DFT-PBE gives tetragonal ordered Sc0.5Al0.5N (space group P-4m2) (-1.6% (001) biaxial strain) (remark: without LO-TO splitting) an ω_max(Γ) of 663 cm-1.
DFT-PBEsol predicts that trigonal ordered In0.5Ga0.5N (space group P3m1) (in the unit cell of InAlN2) (remark: without LO-TO splitting) has an ω_max(Γ) of 680 cm-1.
DFT-PBEsol predicts that trigonal Ca1 Mg2 Sb2 (space group P-3m1) (+1% (0001) biaxial strain) (remark: without LO-TO splitting) has an ω_max(Γ) of 242 cm-1.
PET-OMat-S (machine-learned potential) gives B2 ScCu (remark: without LO-TO splitting) an ω_max(Γ) of 188 cm-1.